DFT results

compound, space group, system, method, remark, result
Cd₄AsSe₂I, No. 121, "neutral V_I, 32-atom cell, chemical potentials of the pure elements", LDA, doubtful: it includes the strain energy of another functional's geometry, formation enthalpy 3.56 eV
tetragonal dichromium boride, -, "Cl_B, 1 out of 8", r²SCAN, -, "near-Fermi-level density of states (DOS, window half-width ≈ 0.4 eV) 0.790 states/eV per atom"
RbLaSe₂, No. 166, -, PBEsol, -, calculated energy gap 2.18 eV
Y4CuIn, P21/m, "(110) surface, 8.3 Å film", HSE06, -, "near-Fermi-level density of states (DOS, window half-width ≈ 0.2 eV) 0.696 states/eV per atom"